Compound, Symmetry, Method, Remark, Heat of formation [eV/atom]
HgCu₂SiS₄, "Pmn2₁, no. 31", vdW-DF3-opt2, doubtful: it includes the strain energy of another functional's geometry, -0.48
MgHg₂PbS₄, "I4̄, no. 82", LDA, doubtful: it includes the strain energy of another functional's geometry, -0.55
HfSi₆C₂Ge₅, "R3m, no. 160", GGA-PBEsol, -, 0.18
CoLiBr₄, "I4̄, no. 82", HSE, -, -1.01
Ga5Al3Sb7As, Pm, HSE, -, -0.28
In₃P₂As, "P3m1, no. 156", GGA-PBEsol, -, -0.20
Ba4Hf3PbO12, P4/mmm, r²SCAN, -, -3.21
Ag2ZnSnS4, Pc, r2SCAN+D3(BJ)-ATM, doubtful: it includes the strain energy of another functional's geometry, -0.55
SnGa₃CN₃, "Pm, no. 6", r²SCAN, -, -0.21
Ir₂Mg, "Fd3̄m, no. 227", MACE-MPA-0 (machine-learned potential), -, -0.19
ZnAgMgSr, "R3m, no. 160", GGA-PBEsol, -, -0.19
IrSiS, P21/c, r2SCAN+rVV10, -, -0.76
In₂SSe₂, "Imm2, no. 44", PET-OMat-S (machine-learned potential), -, -0.53
Mo₂WTaAs₄, "Amm2, no. 38", PET-OMat-S (machine-learned potential), -, -0.20
In₄ZnP₄S, "R3m, no. 160", r2SCAN+SOC, -, -0.47
Ta8Co2SiGe, P422, r²SCAN, -, -0.37